Calculated properties

formula  space group  system  functional  remark  result
V5Ga2C3  R-3m  P as a dilute alloying solute  r2SCAN meta-GGA  -  heat of solution of P on C's site 1.60 eV; heat of solution of P on C's site at saturation 2.58 eV; change of volume by one atom of P on C's site 10.2 Å³
TaRhGa  P63/mmc  (11-24) surface  r2SCAN meta-GGA  -  work function 4.42 eV
Ti4AlCO2  P63/mmc  (10-10) face  r2SCAN meta-GGA  -  surface energy 1.71 J/m2
chalcopyrite MgGeP2  -  (110) face  the study of adsorption in HSE06+D4 (starting from r2SCAN+rVV10's structures)  -  adsorption energy of H by HSE06+D4 -0.27 eV
BaGa2I6  P42/m  -  r2SCAN+U ΔSCF, scaled to measurement  -  estimated energy of Ce³⁺'s lowest 4f-5d absorption 3.14 eV
RbBa7W8O32  P1  -  B3LYP  -  energy of formation -2.78 eV/atom
Li2MnSi4O10  P-1  -  r2SCAN meta-GGA  -  shear modulus 33 GPa; Young's modulus 80 GPa
CoNbO4  C2/m  -  r2SCAN+rVV10  -  bulk modulus 200 GPa
Ru5Rh  Cm  Co as a dilute alloying solute  r2SCAN meta-GGA  -  heat of solution of Co 0.51 eV; heat of solution of Co at saturation 0.54 eV; change of volume by one atom of Co -2.0 Å³
TiNb3Al2C2  P3m1  -  r2SCAN meta-GGA  -  volume 14.3 Å³/atom
PbNi(BO3)2  R-3  -  r2SCAN+U+rVV10  -  net moment 0.00 μB/atom
Tl2Ag2GeTe4  Ibam  (100) face  r2SCAN+rVV10  -  surface energy 0.36 J/m2
Zr2TiN  P63/mmc  face: (0 0 1)  r2SCAN meta-GGA  -  surface energy of the lowest termination of (001) 1.77 J/m²; work function of the lowest termination of (001) 4.20 eV
CrPSe3  C2/m  -  r2SCAN+rVV10  -  bulk modulus 34 GPa
Ni4B3  Pnma  interstitial Se atom (Se_{i})  r2SCAN meta-GGA  with one B atom pushed out of its site  volume that one added Se atom takes up 20.7 Å³
Cu20O8(AsO4)7(SeO4)  P1  -  r2SCAN+U  -  shear modulus 41 GPa; Young's modulus 106 GPa